Simulation summary

| formula | system | functional | remark | defect level (+3/+2) above EV of a-In2O3 [eV] |
|---|---|---|---|---|
| oxygen-vacancy–sulfur complex near the interface of an amorphous HfO2 film on amorphous In2O3 | within non-crystalline In2O3, 2.4 Å from interface no. 1 | HISS | one site in one model; a metastable level in HSE06; includes a wider rearrangement of the stack; the same calculation in HSE06 missed its lab check | 1.79 |